Simulation summary

Q: What does DD-r²SCANH with spin-orbit coupling give for hexagonal CaCuP in P63/mmc?
A: The excess of the smallest direct bandgap over the fundamental bandgap at the DD-r2SCANH level is 1.00 eV.

Task: estimate the DD-r²SCANH with spin-orbit coupling result for orthorhombic ordered AuI0.75Cl0.25 in Cmm2.
Answer: excess of the smallest direct bandgap over the fundamental bandgap at the DD-r2SCANH level 0.29 eV

Q: What does DD-r²SCANH with spin-orbit coupling give for trigonal CuGeSeI in P3m1?
A: The excess of the smallest direct bandgap over the fundamental bandgap at the DD-r2SCANH level is 0.02 eV.

Task: estimate the DD-r²SCANH with spin-orbit coupling result for monoclinic Li4ScSbO6 in C2.
Answer: excess of the smallest direct bandgap over the fundamental bandgap at the DD-r2SCANH level 0.16 eV

Task: estimate the DD-r²SCANH with spin-orbit coupling result for orthorhombic Sr2GeP4 in Fdd2.
Answer: excess of the smallest direct bandgap over the fundamental bandgap at the DD-r2SCANH level 0.03 eV

Q: What does DD-r²SCANH give for carbon dioxide-I?
A: The excess of the smallest direct bandgap over the fundamental bandgap at the DD-r2SCANH level is 0.00 eV.

Task: estimate the DD-r²SCANH with spin-orbit coupling result for tetragonal Na2Tl4SCl4 in P4/mnc.
Answer: excess of the smallest direct bandgap over the fundamental bandgap at the DD-r2SCANH level 0.00 eV

Q: What does DD-r²SCANH with spin-orbit coupling give for marcasite ruthenium diphosphide?
A: The excess of the smallest direct bandgap over the fundamental bandgap at the DD-r2SCANH level is 0.55 eV.

Task: estimate the DD-r²SCANH result for tetragonal BeSiO3 in P4122.
Answer: excess of the smallest direct bandgap over the fundamental bandgap at the DD-r2SCANH level 0.00 eV

Q: What does DD-r²SCANH with spin-orbit coupling give for cubic Pb2LuSbO6 in Fm-3m?
A: The excess of the smallest direct bandgap over the fundamental bandgap at the DD-r2SCANH level is 0.00 eV.

Task: estimate the DD-r²SCANH with spin-orbit coupling result for orthorhombic Zn2PtO4 in Imma.
Answer: excess of the smallest direct bandgap over the fundamental bandgap at the DD-r2SCANH level 0.39 eV

Task: estimate the DD-r²SCANH with spin-orbit coupling result for rhombohedral TlLuSe2 in R-3m.
Answer: excess of the smallest direct bandgap over the fundamental bandgap at the DD-r2SCANH level 1.18 eV

Task: estimate the DD-r²SCANH with spin-orbit coupling result for monoclinic gallium(III) sulfide in Cc.
Answer: excess of the smallest direct bandgap over the fundamental bandgap at the DD-r2SCANH level 0.00 eV

Q: What does DD-r²SCANH with spin-orbit coupling give for rhombohedral barium titanate?
A: The excess of the smallest direct bandgap over the fundamental bandgap at the DD-r2SCANH level is 0.31 eV.

Q: What does DD-r²SCANH with spin-orbit coupling give for rhombohedral RbCaCl3 (rubidium calcium chloride) in R-3?
A: The excess of the smallest direct bandgap over the fundamental bandgap at the DD-r2SCANH level is 0.00 eV.

Q: What does DD-r²SCANH give for Li6TiO5 in I4mm?
A: The excess of the smallest direct bandgap over the fundamental bandgap at the DD-r2SCANH level is 0.43 eV.

Q: What does DD-r²SCANH with spin-orbit coupling give for HgBr2 in Pnma?
A: The excess of the smallest direct bandgap over the fundamental bandgap at the DD-r2SCANH level is 0.30 eV.

Task: estimate the DD-r²SCANH with spin-orbit coupling result for NaAgTe in Pnma.
Answer: excess of the smallest direct bandgap over the fundamental bandgap at the DD-r2SCANH level 0.00 eV

Q: What does DD-r²SCANH with spin-orbit coupling give for tetragonal Li2ZnSiO4 (lithium zinc silicate) in I-4?
A: The excess of the smallest direct bandgap over the fundamental bandgap at the DD-r2SCANH level is 0.33 eV.

Task: estimate the DD-r²SCANH with spin-orbit coupling result for elpasolite Cs2NaBiF6 in Fm-3m.
Answer: excess of the smallest direct bandgap over the fundamental bandgap at the DD-r2SCANH level 0.42 eV

Task: estimate the DD-r²SCANH with spin-orbit coupling result for orthorhombic ordered Sr0.5Ca0.5PbO3 in Pmn21.
Answer: excess of the smallest direct bandgap over the fundamental bandgap at the DD-r2SCANH level 0.00 eV

Q: What does DD-r²SCANH with spin-orbit coupling give for Hf2TeO6 in P21?
A: The excess of the smallest direct bandgap over the fundamental bandgap at the DD-r2SCANH level is 0.00 eV.

Q: What does DD-r²SCANH with spin-orbit coupling give for rock-salt SrS in Fm-3m?
A: The excess of the smallest direct bandgap over the fundamental bandgap at the DD-r2SCANH level is 0.53 eV.

Q: What does DD-r²SCANH with spin-orbit coupling give for monoclinic TeS2 (tellurium disulfide) in C2?
A: The excess of the smallest direct bandgap over the fundamental bandgap at the DD-r2SCANH level is 0.38 eV.

Task: estimate the DD-r²SCANH with spin-orbit coupling result for rhombohedral ordered Mg0.5Zn0.5TiO3 in R3.
Answer: excess of the smallest direct bandgap over the fundamental bandgap at the DD-r2SCANH level 0.06 eV

Task: estimate the DD-r²SCANH result for orthorhombic beryllium silicon nitride in Pna21.
Answer: excess of the smallest direct bandgap over the fundamental bandgap at the DD-r2SCANH level 0.17 eV

Task: estimate the DD-r²SCANH result for titanium dioxide-B.
Answer: excess of the smallest direct bandgap over the fundamental bandgap at the DD-r2SCANH level 0.20 eV

Task: estimate the DD-r²SCANH with spin-orbit coupling result for hexagonal BaTiS3 (barium titanium sulfide) in P63mc.
Answer: excess of the smallest direct bandgap over the fundamental bandgap at the DD-r2SCANH level 0.00 eV

Task: estimate the DD-r²SCANH with spin-orbit coupling result for Y3CHSe2 in P63/mmc.
Answer: excess of the smallest direct bandgap over the fundamental bandgap at the DD-r2SCANH level 0.22 eV

Task: estimate the DD-r²SCANH with spin-orbit coupling result for LiLuMo2O8 in I-4.
Answer: excess of the smallest direct bandgap over the fundamental bandgap at the DD-r2SCANH level 0.00 eV

Q: What does DD-r²SCANH with spin-orbit coupling give for tetragonal ordered CaBr0.5Cl1.5 in P42nm?
A: The excess of the smallest direct bandgap over the fundamental bandgap at the DD-r2SCANH level is 0.03 eV.

Task: estimate the DD-r²SCANH result for cubic HeAl2F6 in Fd-3m.
Answer: excess of the smallest direct bandgap over the fundamental bandgap at the DD-r2SCANH level 0.43 eV